formula; symmetry; system; theory; remark; E_surf [J m⁻²]; measured
silicon(IV) oxide (SiO₂); Cc; (010) surface plane, film 4.3 angstroms in thickness; DFT-LDA; -; 0.7; SiO2 (phase not stated): mean surface energy = 0.287 J/m² (surface free energy in vacuo)
palladium (Pd); -; (111) surface plane, film 9.1 angstroms in thickness; revPBE; doubtful: it includes the strain energy of another functional's geometry; 1.1; Pd (fcc, Fm-3m): mean surface energy = 2.1 J/m²
Zn₃Sc; P6₃/mmc; (0001) surface plane, film 6.6 angstroms in thickness; AM05; doubtful: it includes the strain energy of another functional's geometry; 1.6; -
Ti2MoAl; Fm-3m; (110) surface, 4.4 Å film; EAM (force field); -; 1.4; -
ordered Hf₀.₅Zr₀.₅Si; Pmn2₁; (100) surface plane, film 7.5 angstroms in thickness; PET-OMAD-S (machine-learned potential); -; 2.0; -
GaAlP2; P3m1; (11-20) surface, 7.6 Å film; DFT-LDA; -; 0.9; -
Zr2BC; R-3m; (10-10) surface, 3.9 Å film; GGA-PBE; -; 2.5; -
ordered Ga₀.₅Al₀.₅N; R3̄m; (112̄0) surface plane, film 5.9 angstroms in thickness; GGA-PBEsol; -; 2.5; -
orthorhombic PtSi; Pnma; (010) surface, 3.6 Å film; GGA-PBE; -; 1.1; -
La2GaAlO6; I4/m; (100) surface, 5.4 Å film; GGA-PBEsol; -; 1.1; -
ordered SnS₀.₅Se₀.₅; R3̄m; (112̄0) surface plane, film 4.1 angstroms in thickness; GGA-PBEsol; -; 0.2; -
InNi₂Zr₂; P4/mbm; (100) surface plane, film 3.6 angstroms in thickness; MACE-MPA-0 (machine-learned potential); -; 1.7; -
ZnMnS₂; P3m1; (112̄0) surface plane, film 7.7 angstroms in thickness; GGA-PBEsol; not the ground state; 0.5; -
GaAl₂P₂As; P3m1; (112̄0) surface plane, film 5.9 angstroms in thickness; GGA-PBEsol; -; 0.9; -
SnCuAg₂; Pm; (010) surface plane, film 11.5 angstroms in thickness; GGA-PBEsol; -; 0.8; -
GeSi₂N₄; P2₁/m; (010) surface plane, film 7.4 angstroms in thickness; GGA-PBE; doubtful: it includes the strain energy of another functional's geometry; 2.4; -